interstitial H near the monoclinic HfO$_{2}$(001)/amorphous SiO$_{2}$ interface, 4.4 Å into the amorphous SiO2 from interface 2, bonded to 1 O at charge +1, bonded to 1 Si at charge -1
functional: DFT-r2SCAN
remark: one site in one model; its depth differs with its charge; the same calculation in HSE06 missed its lab check
CTL (+1/-1) relative to the m-HfO$_{2}$ VBM: 2.82 eV